compound & symmetry & case & functional & largest displacement magnitude among host-lattice atoms [Å] \\
\hline
cubic Cs$_3$TeO$_4$F & P-43m, no. 215 & neutral native F interstitial, 36-atom cell & HSE & 1.816 \\